Within r2SCAN, ZrRu2SiC (space group Cmcm) is found to have a calculated band gap of 0.0 eV.

Within r2SCAN+rVV10, the Th2N2Te (001) surface (space group I4/mmm, tetragonal) is found to have a surface energy of 0.9 J/m2.

Interstitial H in Sr2LaCu4 (space group R-3m) was studied in r2SCAN, where its binding energy of one added H atom equals 0.56 eV, its volume that one added H atom takes up equals -5.5 Å³ and its change of the cell's net moment with one H atom added equals 0.00 μB.

Within r2SCAN+rVV10, TiGeSi2O8 (space group P-4m2, tetragonal) is found to have a magnetic moment of 0.0 μB/atom.